formula	symmetry	functional	abs. cross section per particle volume (small sphere in water, 400–700 nm) [μm²/μm³]	abs. cross section per particle volume (small sphere in water, 700–1350 nm) [μm²/μm³]
TiIr3Ga2	#123	r2SCAN	12	5.8
Mo2Pd3Pt4	#12	r2SCAN	6.2	2.5